Relaxed structures from a DFT study of Li on Ga's site next to N on O's site in Ga2O3 (C2/m); on the Ga site with 4 O at a mean 1.84 Å and the O site with 3 Ga at a mean 1.87 Å

They can include metastable forms, forms that only their symmetry keeps from distorting, and reference structures, such as a clean host or a free molecule. Many lattices were held, and may come from another functional. Learned potentials proposed many of the starting structures, and made any amorphous part.

A supercell with the defect (67 Ga, 1 Li, 1 N and 101 O atoms, charge +2, net moment 1 μB), relaxed in HSE06:
170
Lattice="-3.3507 -4.5598 -11.2842 -1.3888 -12.1593 5.641 -10.8679 6.0797 -5.6454" pbc="T T T"
N -13.072 0.566 -15.208
O -12.96 1.142 -14.004
O -13.065 -4.546 -13.506
O -13.035 -1.571 -13.44
Ga -10.206 -3.04 -12.95
Ga -10.124 -0.01 -12.93
O -9.228 -4.562 -12.657
O -9.181 -1.546 -12.628
Ga -13.419 -6.047 -12.339
Ga -13.415 -3.075 -12.308
Ga -13.386 -0.083 -12.294
O -11.521 0.034 -11.687
O -11.545 -6.089 -11.639
O -5.429 -4.627 -11.635
O -11.529 -3.036 -11.632
O -13.587 -7.617 -10.942
O -7.579 -6.082 -10.912
O -13.586 -4.56 -10.922
O -7.436 -3.076 -10.906
O -13.574 -1.51 -10.909
O -13.748 -11.011 -10.527
Ga -5.809 -6.062 -10.299
Ga -5.559 -2.976 -10.286
Ga -11.645 1.526 -10.266
Ga -11.637 -10.674 -10.175
Ga -11.741 -7.614 -10.217
Ga -11.714 -4.56 -10.221
Ga -11.679 -1.535 -10.223
O -9.828 -7.627 -9.917
O -9.82 -4.539 -9.898
O -9.775 -1.515 -9.913
O -9.756 1.521 -9.931
Ga -8.771 -9.106 -9.63
Ga -8.911 -6.084 -9.592
Ga -8.794 -3.039 -9.624
Ga -8.767 -0.003 -9.635
O -11.887 -12.224 -9.073
O -12.032 -9.149 -9.079
O -5.779 -7.528 -9.107
O -12.047 -6.089 -9.063
O -5.701 -4.613 -9.073
O -12.058 -3.035 -9.073
O -5.966 -1.5 -9.081
O -12.037 0.021 -9.116
O -12.02 3.042 -9.09
Li -3.756 -4.212 -8.841
O -8.329 -12.139 -7.864
O -8.303 -9.095 -7.861
O -8.312 -3.072 -7.855
O -8.318 -0.016 -7.861
O -8.338 -6.073 -7.849
Ga -5.453 -13.659 -7.299
Ga -5.439 -10.624 -7.313
Ga -11.566 -9.118 -7.311
Ga -5.416 -7.59 -7.302
Ga -11.588 -6.088 -7.287
Ga -11.582 -3.036 -7.307
Ga -5.434 -1.538 -7.337
Ga -11.558 -0.002 -7.337
Ga -11.578 3.027 -7.304
Ga -5.523 -4.602 -7.227
O -4.392 -6.057 -7.1
O -4.395 -3.112 -7.149
O -4.453 -12.145 -7.02
O -10.565 -10.624 -7.016
O -4.448 -9.108 -7.011
O -10.588 -7.601 -7.001
O -10.607 -4.564 -7.007
O -10.575 -1.524 -7.045
O -10.576 1.517 -7.037
O -10.606 4.524 -6.843
Ga -8.669 -13.658 -6.714
Ga -8.652 -10.624 -6.701
Ga -8.668 -7.596 -6.683
Ga -8.716 -4.563 -6.676
Ga -8.655 -1.535 -6.71
Ga -8.651 1.485 -6.714
Ga -2.578 -2.873 -6.506
O -6.82 -13.642 -6.044
O -6.773 -10.623 -6.014
O -12.94 -9.143 -6.04
O -6.765 -7.568 -6.017
O -12.916 -6.099 -5.976
O -6.817 -4.573 -5.971
O -6.755 -1.554 -6.021
O -6.741 1.498 -6.02
O -2.717 -4.54 -5.41
O -8.833 -12.143 -5.297
O -8.816 -9.101 -5.292
O -8.853 -6.081 -5.252
O -8.839 -3.033 -5.296
O -8.818 -0.008 -5.294
O -8.751 2.971 -5.332
O -2.717 -1.485 -5.203
Ga -6.941 -12.149 -4.598
Ga -6.933 -9.12 -4.597
Ga -6.962 -6.091 -4.571
Ga -6.965 -3.04 -4.576
Ga -6.941 -0.003 -4.607
Ga -6.859 3.004 -4.626
Ga -13.057 -7.556 -4.533
O -5.124 -15.135 -4.404
O -5.034 -12.171 -4.256
O -5.03 -9.119 -4.268
O -5.024 -6.08 -4.318
O -5.023 -3.056 -4.341
O -11.157 -1.456 -4.298
O -5.038 0.013 -4.265
O -11.077 1.664 -4.284
O -11.157 -7.597 -4.228
O -11.152 -4.537 -4.249
Ga -4.088 -13.753 -3.996
Ga -4.063 -10.654 -3.975
Ga -10.154 -9.122 -4.004
Ga -4.051 -7.603 -3.965
Ga -4.038 -4.57 -4.014
Ga -10.192 -2.987 -4.026
Ga -10.166 0.067 -4
Ga -10.182 -6.065 -3.939
Ga -4.105 -1.517 -3.942
Ga -9.923 3.076 -3.937
O -7.278 -10.634 -3.441
O -7.289 -7.602 -3.428
O -7.316 -4.57 -3.422
O -7.265 -1.521 -3.444
O -7.294 1.524 -3.446
O -9.69 -2.975 -2.258
O -3.608 -13.704 -2.189
O -3.574 -10.623 -2.206
O -9.706 -9.139 -2.23
O -3.579 -7.582 -2.202
O -3.588 -4.552 -2.24
O -3.651 -1.535 -2.179
O -3.584 1.517 -2.203
O -9.826 -6.08 -2.109
Ga -6.796 -10.657 -1.676
Ga -6.818 -7.606 -1.654
Ga -6.862 -1.526 -1.655
Ga -6.885 -4.593 -1.638
O -5.82 -12.188 -1.372
O -5.827 -9.122 -1.371
O -5.841 -6.077 -1.377
O -11.962 -4.536 -1.388
O -5.902 -3.07 -1.373
Ga -3.915 -12.12 -1.061
Ga -10.055 -7.68 -1.057
Ga -3.92 -6.065 -1.051
Ga -10.079 -4.432 -1.144
Ga -3.994 -3.068 -1.067
Ga -3.981 0.02 -1.067
Ga -3.913 -9.101 -1.042
O -2.034 -9.106 -0.351
O -8.187 -7.569 -0.366
O -2.02 -6.03 -0.379
O -8.279 -4.652 -0.356
O -2.059 -2.991 -0.357
O -4.068 -10.643 0.369
O -4.071 -7.568 0.356
O -4.081 -4.522 0.353
Ga -2.195 -7.565 1.042
Ga -2.143 -4.517 1.018
Ga -2.2 -10.62 1.084
O -6.365 -9.126 1.343
O -6.39 -6.069 1.35
Ga -5.41 -7.591 1.649
Ga -5.405 -10.649 1.66
O -2.541 -9.085 2.207
O -2.497 -6.018 2.184
O -2.507 -12.146 2.274
Ga -2.057 -12.164 4.065
